According to optB88-vdW on rev-vdW-DF2 geometries, an ordered monolayer of the carboxylic acid C11H5F17O2 (R-COOH → RCOO* + ½ H2, R = 1H,1H,2H,2H-perfluorodecyl) on bare CoSi2(111), ending in a Si-Co-Si trilayer (2.34 molecules/nm², 2 per cell) (remark: not checked against measurements) has a grafting energy per molecule from the vapour onto the ungrafted surface (favourable when negative) of -2.03 eV.

According to r2SCAN+rVV10 on rev-vdW-DF2 geometries, an ordered monolayer of the phosphonic acid C11H26NO3P (R-PO(OH)2 → RPO3H* + ½ H2, R = 11-aminoundecyl) on bare Cu(100) (4.51 molecules per nm², 2 per cell) (remark: not checked against measurements) has a grafting energy per molecule from the vapour onto the ungrafted surface (favourable when negative) of -3.04 eV and a Φ_bare of 4.65 eV.

According to r2SCAN+rVV10 on rev-vdW-DF2 geometries, an ordered monolayer of the carboxylic acid C12H25NO2 (R-COOH → RCOO* + ½ H2, R = 11-aminoundecyl) on Ru(0001) (clean surface) (3.97 molecules/nm², 1 per cell) (remark: not checked against measurements) has a grafting energy per molecule from the vapour onto the ungrafted surface (favourable when negative) of -2.42 eV and a Φ_bare of 5.17 eV.

According to BEEF-vdW on rev-vdW-DF2 geometries, an ordered monolayer of the carboxylic acid C9H18O2 (R-COOH → RCOO* + ½ H2, R = octyl) on bare WC(0001), ending in W (3.9 molecules per nm², 2 per cell) (remark: not checked against measurements; a carboxylate has bent over, and binds through its carbon too) has a grafting energy per molecule from the vapour onto the ungrafted surface (favourable when negative) of -1.93 eV.

At the BEEF-vdW on rev-vdW-DF2 geometries level, an ordered monolayer of the silanetriol C11H26O4Si (O-H* + R-Si(OH)3 → O-Si(OH)2R* + H2O, R = 11-hydroxyundecyl) on 4H-polytype SiC(0001) with every topmost Si atom bearing one OH (4.07 molecules/nm², 1 per cell) (remark: not checked against measurements; on the hexagonally stacked one of this polytype's two terraces; the silanes aren't cross-linked) shows a grafting energy per molecule from the vapour onto the ungrafted surface (favourable when negative) of -0.71 eV.

At the BEEF-vdW on rev-vdW-DF2 geometries level, an ordered monolayer of the amine C4H11N (R-NH2 → RNH2*, R = butyl) on bare tetragonal W2N(001), of the β-Mo2N type (3.64 molecules per nm², 2 per cell) (remark: not checked against measurements; the uncoated surface has a lower, rebuilt form) shows a grafting energy per molecule from the vapour onto the ungrafted surface (favourable when negative) of -1.18 eV.

According to rev-vdW-DF2, an ordered monolayer of the thiol C4H10S (R-SH → RS* + ½ H2, R = butyl) on Ti(0001) (clean surface) (4.49 molecules/nm², 1 per cell) (remark: not checked against measurements; r2SCAN+rVV10's magnetism here may be an artefact; without spin, though the layer may be magnetic) has a grafting energy per molecule from the vapour onto the ungrafted surface (favourable when negative) of -2.98 eV and a grafting energy per unit area from the vapour onto the ungrafted surface (negative = favourable) of -13.4 eV/nm².

At the r2SCAN+rVV10 on rev-vdW-DF2 geometries level, an ordered monolayer of the alcohol C8H18O (R-OH → RO* + H*, R = octyl, H* on a surface anion) on hexagonal La2O3, clean (0001) surface (4.99 molecules/nm², 2 per cell) (remark: not checked against measurements; includes a rearrangement of the surface) shows a grafting energy per molecule from the vapour onto the ungrafted surface (favourable when negative) of -1.87 eV.

At the r2SCAN+rVV10 on rev-vdW-DF2 geometries level, an ordered monolayer of the carboxylic acid C5H10O2 (R-COOH → RCOO* + H*, R = butyl, H* on a surface anion) on clean AlN(10-10) surface (4.32 molecules/nm², 2 per cell) (remark: not checked against measurements) shows a grafting energy per molecule from the vapour onto the ungrafted surface (favourable when negative) of -4.48 eV.

According to optB88-vdW on rev-vdW-DF2 geometries, an ordered monolayer of the alcohol C18H38O (R-OH → RO* + H*, R = octadecyl, H* on a surface anion) on clean GaN(10-10) surface (3.04 molecules/nm², 1 per cell) (remark: not checked against measurements) has a grafting energy per molecule from the vapour onto the ungrafted surface (favourable when negative) of -4.53 eV.

At the BEEF-vdW on rev-vdW-DF2 geometries level, an ordered monolayer of the sulfonic acid C12H26O3S (R-SO3H → RSO3* + ½ H2, R = dodecyl) on bare Al(111) (3.63 molecules per nm², 1 per cell) (remark: not checked against measurements; a thicker slab binds a little more weakly) shows a grafting energy per molecule from the vapour onto the ungrafted surface (favourable when negative) of -2.85 eV.

According to optB88-vdW on rev-vdW-DF2 geometries, an ordered monolayer of the carboxylic acid C9H18O2 (R-COOH → RCOO* + ½ H2, R = octyl) on clean NiAl(110) surface (4.33 molecules/nm², 1 per cell) (remark: not checked against measurements) has a grafting energy per molecule from the vapour onto the ungrafted surface (favourable when negative) of -2.55 eV.